Q: What does RPBE at r2SCAN's lattice give for antisite N on the O sublattice (N$_\text{O}$) in sinoite (disilicon dinitride oxide) (Cs-symmetric defect, net charge -1)?
A: The mean N–Si distance (defect N to 2 Si neighbours) is 1.632 Å.